Calculated properties

Calculations on AgH4AsO4 in P2/m with PBE+D3(BJ) yield a calculated density of 4.180 g/cm^3, a mean NN distance of 1.242 angstrom, an a-axis length of 4.487 angstrom, a unit-cell parameter b of 3.403 angstrom, a c of 6.525 angstrom and a ∠(a, c) of the conventional cell of 90.20 deg.